Computed values

1. CaNiSi (Pnma): r²SCAN solar absorptance of a flat surface 45 %, LSPR quality factor −ε′/ε″ (λ = 633 nm) 0.05, R(633 nm) 40 %, T_vis (daylight, 10 nm thick film) 42 %, polarised reflectance contrast ΔR at 633 nm 11 points, a* − b* 4
2. Lu3Pd2PtPb3 (No. 189): r²SCAN solar absorptance of a flat surface 44 %, LSPR quality factor −ε′/ε″ (λ = 633 nm) 0.00, R(633 nm) 60 %, T_vis (daylight, 10 nm thick film) 26 %
3. Sc2InC (No. 194): r2SCAN+rVV10 solar absorptance of a flat surface 47 %, LSPR quality factor −ε′/ε″ (λ = 633 nm) 0.01, R(633 nm) 53 %, T_vis (daylight, 10 nm thick film) 38 %, polarised reflectance contrast ΔR at 633 nm 18 points
4. SrCa3Pt (No. 107): r²SCAN solar absorptance of a flat surface 34 %, LSPR quality factor −ε′/ε″ (λ = 633 nm) 1.26, R(633 nm) 68 %, T_vis (daylight, 10 nm thick film) 55 %, polarised reflectance contrast ΔR at 633 nm 5 points, middle principal plasma frequency normalised by the highest 0.91
5. BaSnGe3 (No. 107): r²SCAN solar absorptance of a flat surface 36 %, LSPR quality factor −ε′/ε″ (λ = 800 nm) 0.35, R(800 nm) 64 %, T_vis (daylight, 10 nm thick film) 19 %
6. Ca3Ga8 (No. 71): r²SCAN solar absorptance of a flat surface 43 %, LSPR quality factor −ε′/ε″ (λ = 633 nm) 0.00, R(633 nm) 57 %, T_vis (daylight, 10 nm thick film) 18 %
7. SrIn3 (P63/mmc): r²SCAN solar absorptance of a flat surface 29 %, LSPR quality factor −ε′/ε″ (λ = 532 nm) 1.00, R(532 nm) 70 %, T_vis (daylight, 10 nm thick film) 25 %, polarised reflectance contrast ΔR at 532 nm 13 points
8. YTe2 (No. 129): r²SCAN solar absorptance of a flat surface 53 %, LSPR quality factor −ε′/ε″ (λ = 633 nm) 0.00, R(633 nm) 28 %, T_vis (daylight, 10 nm thick film) 61 %
9. HfZr2Sb3 (No. 63): r²SCAN solar absorptance of a flat surface 50 %, LSPR quality factor −ε′/ε″ (λ = 800 nm) 0.00, R(800 nm) 50 %, T_vis (daylight, 10 nm thick film) 24 %
10. CaPtIn2 (Cmcm): r²SCAN solar absorptance of a flat surface 41 %, LSPR quality factor −ε′/ε″ (λ = 633 nm) 0.17, R(633 nm) 54 %
11. L21 LuAu2In: r²SCAN solar absorptance of a flat surface 25 %, LSPR quality factor −ε′/ε″ (λ = 633 nm) 1.93, R(633 nm) 83 %, T_vis (daylight, 10 nm thick film) 36 %
12. Li2Cd2In (No. 127): r²SCAN solar absorptance of a flat surface 19 %, LSPR quality factor −ε′/ε″ (λ = 300 nm) 2.76, R(300 nm) 78 %, T_vis (daylight, 10 nm thick film) 20 %, polarised reflectance contrast ΔR at 300 nm 8 points